With r²SCAN+SOC, we obtain for silver(I) arsenate (Ag3AsO4) (C2/c, No. 15) (remark: The undoped crystal's own electrons and holes change the coefficient by 10 μV/K or more up to 10¹⁹ per cm³ at 600 K and up to 10²⁰ at 900 K, and the second set's often at heavier doping and lower temperature too. Those values, of which some even have their sign reversed, hang on the gap, and on giving electrons and holes the same relaxation time. r2SCAN usually makes a gap too narrow. HSE06 gives these bands a gap of 1.28 eV) an intrinsic σ/τ along the most conductive axis at room temperature of 0.0039 ×10¹⁸ per Ω m s, an intrinsic σ/τ along the most conductive axis at 600 K of 0.36 ×10¹⁸ per Ω m s, an intrinsic σ/τ along the most conductive axis at 900 K of 2.0 ×10¹⁸ per Ω m s, an undoped electrical conductivity over relaxation time along the second principal axis at room temperature of 0.0022 ×10¹⁸ per Ω m s, an undoped electrical conductivity over relaxation time along the second principal axis at 600 K of 0.21 ×10¹⁸ per Ω m s and an undoped electrical conductivity over relaxation time along the second principal axis at 900 K of 1.2 ×10¹⁸ per Ω m s.
Calculations on indium monoselenide (InSe) (I4/mmm, No. 139) with r²SCAN+SOC (remark: The undoped crystal's own electrons and holes change the coefficient by 10 μV/K or more up to 10²⁰ per cm³ at 300 K, up to 10²⁰ at 600 K and up to 10²⁰ at 900 K, and the second set's often at heavier doping and lower temperature too. Those values, of which some even have their sign reversed, hang on the overlap, and on giving electrons and holes the same relaxation time. r2SCAN can close a real gap. HSE06 gives these bands a gap of 0.13 eV) yield an undoped electrical conductivity over relaxation time at room temperature of 8.7 ×10¹⁸ per Ω m s, an undoped electrical conductivity over relaxation time at 600 K of 14 ×10¹⁸ per Ω m s and an undoped electrical conductivity over relaxation time at 900 K of 22 ×10¹⁸ per Ω m s.
Calculations on mercury titanate (HgTiO3) (R-3c, No. 167) with r²SCAN+SOC yield an undoped electrical conductivity over relaxation time along the a axis at 900 K of 0.00018 ×10¹⁸ per Ω m s and a conductivity-to-relaxation-time ratio (undoped, c direction, 900 K) of 7.5e-05 ×10¹⁸ per Ω m s.
With r²SCAN+SOC, we obtain for Cu2S3SiTeZn (Cm, No. 8) (remark: The undoped crystal's own electrons and holes change the coefficient by 10 μV/K or more up to 10¹⁸ per cm³ at 900 K, and the second set's often at heavier doping and lower temperature too. Those values hang on the gap, and on giving electrons and holes the same relaxation time. r2SCAN usually makes a gap too narrow. HSE06 gives these bands a gap of 1.84 eV) an undoped electrical conductivity over relaxation time at 600 K of 9.1e-05 ×10¹⁸ per Ω m s and an undoped electrical conductivity over relaxation time at 900 K of 0.0075 ×10¹⁸ per Ω m s.
With HSE06+SOC, we obtain for beta-N2SZr2 an undoped electrical conductivity over relaxation time along the a axis at 900 K of 0.00078 ×10¹⁸ per Ω m s and a conductivity-to-relaxation-time ratio (undoped, c direction, 900 K) of 0.00057 ×10¹⁸ per Ω m s.
With r²SCAN+SOC, we obtain for As4BeCdGe2 (I-4, No. 82) (remark: The undoped crystal's own electrons and holes change the coefficient by 10 μV/K or more up to 10¹⁸ per cm³ at 600 K and up to 10¹⁹ at 900 K, and the second set's often at heavier doping and lower temperature too. Those values hang on the gap, and on giving electrons and holes the same relaxation time. r2SCAN usually makes a gap too narrow. HSE06 gives these bands a gap of 0.91 eV) an undoped electrical conductivity over relaxation time along the a axis at room temperature of 3e-05 ×10¹⁸ per Ω m s, an undoped electrical conductivity over relaxation time along the a axis at 600 K of 0.019 ×10¹⁸ per Ω m s, an undoped electrical conductivity over relaxation time along the a axis at 900 K of 0.24 ×10¹⁸ per Ω m s, a conductivity-to-relaxation-time ratio (undoped, c direction, 300 K) of 2.2e-05 ×10¹⁸ per Ω m s, a conductivity-to-relaxation-time ratio (undoped, c direction, 600 K) of 0.015 ×10¹⁸ per Ω m s and a conductivity-to-relaxation-time ratio (undoped, c direction, 900 K) of 0.18 ×10¹⁸ per Ω m s.
With r²SCAN+SOC, we obtain for RhSbS4 (C2/m) (remark: The undoped crystal's own electrons and holes change the coefficient by 10 μV/K or more up to 10¹⁸ per cm³ at 900 K, and the second set's often at heavier doping and lower temperature too. Those values hang on the gap, and on giving electrons and holes the same relaxation time. r2SCAN usually makes a gap too narrow. HSE06 gives these bands a gap of 1.69 eV) an intrinsic σ/τ along the most conductive axis at 600 K of 9e-05 ×10¹⁸ per Ω m s, an intrinsic σ/τ along the most conductive axis at 900 K of 0.011 ×10¹⁸ per Ω m s, an undoped electrical conductivity over relaxation time along the second principal axis at 600 K of 4.8e-05 ×10¹⁸ per Ω m s, an undoped electrical conductivity over relaxation time along the second principal axis at 900 K of 0.0054 ×10¹⁸ per Ω m s, an electrical conductivity divided by relaxation time (undoped, third-best conducting axis, 600 K) of 3.6e-05 ×10¹⁸ per Ω m s and an electrical conductivity divided by relaxation time (undoped, third-best conducting axis, 900 K) of 0.0033 ×10¹⁸ per Ω m s.
With r²SCAN+SOC, we obtain for molybdenum(VI) oxide (MoO3) (P4/nmm, No. 129) (remark: The undoped crystal's own electrons and holes change the coefficient by 10 μV/K or more up to 10²⁰ per cm³ at 300 K, up to 10²⁰ at 600 K and up to 10²¹ at 900 K, and the second set's often at heavier doping and lower temperature too. Those values, of which some even have their sign reversed, hang on the gap, and on giving electrons and holes the same relaxation time. r2SCAN usually makes a gap too narrow. HSE06 gives these bands a gap of 0.82 eV) an undoped electrical conductivity over relaxation time along the a axis at room temperature of 1.9 ×10¹⁸ per Ω m s, an undoped electrical conductivity over relaxation time along the a axis at 600 K of 10 ×10¹⁸ per Ω m s, an undoped electrical conductivity over relaxation time along the a axis at 900 K of 20 ×10¹⁸ per Ω m s, a conductivity-to-relaxation-time ratio (undoped, c direction, 300 K) of 0.00040 ×10¹⁸ per Ω m s, a conductivity-to-relaxation-time ratio (undoped, c direction, 600 K) of 0.0014 ×10¹⁸ per Ω m s and a conductivity-to-relaxation-time ratio (undoped, c direction, 900 K) of 0.0032 ×10¹⁸ per Ω m s.